{"formula": "SiP", "case": "neutral P vacancy in a sheet, 64-atom cell", "xc": "PBEsol", "work function Φ [eV]": 5.37}
{"formula": "LaMnTiGe2(100) surface", "sg": "I-4m2", "case": "8.1 Å thick film", "xc": "r²SCAN", "remark": "doubtful", "electronic density of states near the Fermi level (within about 0.2 eV) [states/eV per atom]": 0.487, "spin polarization around the Fermi energy [%]": -40.42, "largest on-site spin moment [μB]": 3.547}
{"formula": "dibismuth tritelluride", "case": "chlorine substitutional on tellurium (Cl_Te) (site 2 of 3) in a sheet, 1 in every 18 substituted", "xc": "PBEsol", "calculated largest eigenvalue gap in the neighborhood of the Fermi level [eV]": 0.981, "calculated electronic gap between occupied and empty levels [eV]": 0.000}
{"formula": "AgCu2(101) surface", "sg": "I4/mmm", "case": "10.6 Å thick film", "xc": "rev-vdW-DF2", "calculated bandgap energy [eV]": 0.00}
{"formula": "Nb2BGe", "sg": "P63/mmc", "case": "Si substituting for Ge, 1 in 8", "xc": "AM05", "remark": "doubtful: it includes the strain energy of another functional's geometry", "ΔE_sub [eV]": -0.10}
{"formula": "TaNbRu", "sg": "Fmm2", "xc": "LDA", "atomic volume [Å³ per atom]": 15.9}
{"formula": "scheelite-type rubidium perrhenate", "case": "molybdenum substitutional on rhenium (Mo_Re), 1 in every 8 substituted", "xc": "r²SCAN", "total magnetic moment per cell [μB]": 1, "largest on-site spin moment [μB]": 0.225}
{"formula": "HfPtNi4", "sg": "F-43m", "case": "manganese substitutional on nickel (Mn_Ni), 1 in every 16 substituted", "xc": "PBEsol", "cell parameter a [Å]": 6.691, "⟨d⟩ from the doped site to its 6 NNs [Å]": 2.352, "volumetric strain based on volume per atom [%]": 0.730}
{"formula": "YGa4(100) surface", "sg": "Imma", "case": "4.4 Å thick film", "xc": "HSE06", "electronic density of states near the Fermi level (within about 0.2 eV) [states/eV per atom]": 0.286}
{"formula": "Yb2CoNi3Si4", "sg": "C222", "xc": "PBEsol", "atomic volume [Å³ per atom]": 14.3}
{"formula": "TiCu3Al2", "sg": "P63/mmc", "xc": "r2SCAN+SOC", "electronic density of states near the Fermi level (within about 0.4 eV) [states/eV per atom]": 0.445}
{"formula": "NaHClBr", "sg": "Cm", "case": "sulfur substitutional on bromine (S_Br), 1 in every 9 substituted", "xc": "r²SCAN", "total magnetic moment per cell [μB]": 1, "largest on-site spin moment [μB]": 0.439}
{"formula": "LaScZn2", "sg": "P4/mmm", "case": "neutral oxygen interstitial defect (O_i), cell size N_atoms = 32", "xc": "r²SCAN", "largest displacement of a host atom [Å]": 0.101}
{"formula": "TlMnAsI6", "sg": "P312", "case": "neutral Mn interstitial, 27-atom cell, from the pure elements", "xc": "r2SCAN+rVV10", "remark": "doubtful: it includes the strain energy of another functional's geometry", "energy of formation [eV]": -0.65}
{"formula": "K2RuO2F4", "sg": "C2/m", "case": "N substituting for O, 1 in 8", "xc": "r²SCAN", "remark": "doubtful: differences from other cells or methods may come from unequal k-meshes, smearings or other settings", "largest on-site spin moment [μB]": 0.413}
{"formula": "Nb2Pd9Bi", "sg": "P4/mmm", "case": "neutral niobium vacancy defect (Vac_Nb), 24-atom cell, chemical potentials of the pure elements", "xc": "HSE06", "remark": "doubtful: it includes the strain energy of another functional's geometry", "energy of formation [eV]": 1.54}
{"formula": "SrPtO3", "sg": "Cmcm", "xc": "PBEsol", "heat of formation [eV per atom]": -1.61}
{"formula": "Ti3GeN2", "sg": "P63/mmc", "case": "neutral titanium vacancy defect (Vac_Ti) (6-fold site), 48-atom cell, chemical potentials of the pure elements", "xc": "HSE06", "remark": "doubtful: it includes the strain energy of another functional's geometry", "energy of formation [eV]": 3.54}
{"formula": "BaTiH4", "sg": "R-3m", "case": "(11-20) surface, 5.2 Å film", "xc": "HSE12s", "remark": "doubtful", "E_vac − E_CBM [eV]": 1.39}
{"formula": "La3Pd2Ni7", "sg": "C2/m", "case": "Au substituting for Pd, 1 in 6", "xc": "r²SCAN", "cell parameter a [Å]": 8.860, "cell parameter along the b axis [Å]": 5.114, "c-axis lattice parameter [Å]": 8.986, "⟨d⟩ from the doped site to its 12 NNs [Å]": 2.811, "volumetric strain based on volume per atom [%]": 0.584}
{"formula": "Mg2Ag4Ga2OF13", "sg": "Pm", "case": "far configuration", "xc": "r2SCAN+rVV10", "remark": "doubtful: the reference from which the result counts may be unsound", "pair interaction energy (negative = attractive) [eV]": 0.911}
{"formula": "BaSc2S3", "sg": "P-3m1", "case": "tantalum substitutional on scandium (Ta_Sc), 1 in every 8 substituted", "xc": "optB88-vdW", "electronic density of states near the Fermi level (within about 0.4 eV) [states/eV per atom]": 0.442}
{"formula": "HfV2O6(110) surface", "sg": "C2/m", "case": "6.5 Å thick film", "xc": "HISS", "E_vac − E_CBM [eV]": 3.93}
{"formula": "NiAs-type aluminium arsenide", "case": "oxygen substitutional on arsenic (O_As), 1 in every 18 substituted", "xc": "r²SCAN", "cell parameter a [Å]": 3.725, "c-axis lattice parameter [Å]": 5.990, "volumetric strain based on volume per atom [%]": -0.492}
{"formula": "Cr6CoRu", "sg": "Pm-3", "xc": "r²SCAN", "remark": "doubtful", "ΔH_mix relative to Cr3Ru (Pm-3n) and Cr3Co (Pm-3n) [meV/atom]": 30.30}
{"formula": "Na2AgCl3(110) surface", "sg": "I4/mmm", "case": "11.1 Å thick film", "xc": "HSE06", "E_vac − E_CBM [eV]": 2.50}
{"formula": "CaLaCo4Ge4(101) surface", "sg": "P4/mmm", "case": "14.8 Å thick film", "xc": "r2SCAN+rVV10", "work function Φ [eV]": 4.47}
{"formula": "Sn3SeTe2", "sg": "P-3m1", "case": "P substituting for Se, 1 in 4", "xc": "WC", "remark": "doubtful: it includes the strain energy of another functional's geometry", "ΔE_sub [eV]": 1.05}
{"formula": "RhPdIn2", "sg": "P4/mmm", "case": "cadmium substitutional on indium (Cd_In), 1 in every 16 substituted", "xc": "PET-OMat-S (machine-learned potential)", "ΔE_sub [eV]": 0.12}
{"formula": "MnFe4(001) surface", "sg": "I4/mmm", "case": "7.0 Å thick film", "xc": "LDA", "remark": "doubtful: it includes the strain energy of another functional's geometry", "surface energy [J/m^2]": 3.48}
{"formula": "ordered GaTe0.5S0.5", "case": "tin substitutional on gallium (Sn_Ga) (next to 1 Ga and 3 Te) in a sheet, 1 in every 18 substituted", "xc": "LDA", "remark": "doubtful: it includes the strain energy of another functional's geometry", "ΔE_sub [eV]": 1.31}
{"formula": "Hf2TiMoSi2(100) surface", "sg": "P21/m", "case": "13.8 Å thick film", "xc": "HSE12s", "calculated bandgap energy [eV]": 0.00}